Computed values

| Crystal | Space group | Case | Method | Cell volume per atom [Å^3/atom] |
|---|---|---|---|---|
| Na2H4NiSe2O10 | P-1 | +2% biaxial strain in the (100) plane | GGA-PBE | 11.5 |
| CuAu-ordered AsGa2P | - | biaxially strained by +1% in the (001) plane | GGA-PBE | 22.5 |
| SrCaAl4Si4 | P2/m | -2% biaxial strain in the (001) plane | RPBE | 21.7 |
| InGaAs2 | P3m1 | -1.5% biaxial strain in the (0001) plane | revTPSS | 25.1 |